Calculated properties

## Cu₂TlAlS₄ [I-4, tetragonal]
MACE-MPA-0+D3(BJ) (machine-learned potential) results
bulk modulus: 76 GPa

## Na₂H₄AlO₄Cl [P4/nmm, tetragonal], neutral Clᵢ, periodic cell with 48 atoms
HSE06 results
theoretical widest gap near the Fermi level: 3.098 eV
theoretical gap between filled and empty levels: 2.295 eV
net spin moment of the cell: 1 μB
largest spin moment on one atom: 0.372 μB

## LiH₂N, neutral V_H in a sheet, periodic cell with 48 atoms
PBEsol results
remark: doubtful: the result may have an error that comes from the set-up or the analysis
largest spin moment on one atom: 0.268 μB

## Ba₃Mg₃Cu₂Au [P-6, hexagonal]
r²SCAN results
volume: 29 Å³/atom

## FeIr5 [P4/mmm], Mn substituting for Fe, 1 in 8
PBEsol results
lattice constant a: 2.696 Å
lattice constant c: 11.19 Å
mean distance from the doped site to its 12 nearest neighbours: 2.619 Å
change in volume per atom: 0.047 %

## CaPt5Sb [P-1]
PBEsol results
lattice constant a: 5.277 Å
lattice constant b: 5.351 Å
lattice constant c: 10.62 Å

## Rb₂Ag₄S₃ [C2/m, monoclinic], Br_S (site 3 of 3), 1-in-12 replacement
HSE06 results
theoretical widest gap near the Fermi level: 0.541 eV
theoretical gap between filled and empty levels: 0.000 eV

## Hf₂TiGe₂ [P4/mbm, tetragonal]
PBEsol results
bulk modulus: 145 GPa

## Ti₃SnO₈ [P2, monoclinic], S_O (site 2 of 4), 1-in-16 replacement
r2SCAN+rVV10 results
substitution energy: 4.6 eV

## InGaAl3Sb5 [Cm]
r²SCAN results
lattice constant a: 22.94 Å
lattice constant b: 4.415 Å
lattice constant c: 6.250 Å
density: 4.767 g/cm³
mean distance to the nearest neighbour: 2.683 Å
β of the conventional cell: 105.8 °

## MgZn₄Se₄Te [Cm, monoclinic], neutral V_Se (site 4 of 4), 30-site supercell, all Δμ = 0 relative to the elemental phases
HSE06 results
remark: doubtful: it includes the strain energy of another functional's geometry
formation energy: 3.9 eV

## TaNb₃P₄ [Cm, monoclinic], neutral V_Nb (site 1 of 3), 24-site supercell, all Δμ = 0 relative to the elemental phases
PET-OMAD-S (machine-learned potential) results
formation energy: 3.9 eV